TlZnI3 in C2/m was studied in DFT-LDA, where its volume equals 34.8 Å³ per atom.
TaCu in Cmcm was studied in HSE03, where its volume equals 15.0 Å³ per atom.